Simulation summary

When thermal atomic layer deposition of Mo on Mo(321) from MoCl4 and SiH4, with MoCl4 dosed first (doses: 10 Pa for 2 s then 100 Pa for 10 s, with 5 s purges) is calculated with a mean-field microkinetic model on r²SCAN+rVV10//rev-vdW-DF2 (worse than guessing on published processes) (remark: this model missed its lab check; every site acts as a step edge in the model; some by-products' volatility is assumed; self-limited growth, with solid MoSi2 favoured), the net Mo GPC at 100 °C is 6.2 atoms/nm².